DFT results

- C2 Mo3 N4 Ti3 [P3m1]: GGA-PBE E_form -0.81 eV/atom
- C1 Se4 Sn1 [C2/m]: GGA-PBE (remark: doubtful: it includes the strain energy of another functional's geometry) E_form 0.33 eV/atom
- Ag2 Au1 Co1 [Pmm2]: PET-OMat-S (machine-learned potential) E_form 0.24 eV/atom
- MgZnS2 [R3m]: GGA-PBEsol E_form -1.10 eV/atom
- Al1 Cu2 Ga1 O4 [C2/m]: r²SCAN (remark: doubtful: it includes the strain energy of another functional's geometry) E_form -1.93 eV/atom
- As2 Ga1 In2 Sb1 [P3m1]: GGA-PBEsol E_form -0.12 eV/atom
- Ag1 Bi1 Ca2 O4 [Pmc2₁]: GGA-PBE E_form -1.82 eV/atom
- As2 In3 Sb1 [Cm]: SevenNet-0 (machine-learned potential) E_form -0.18 eV/atom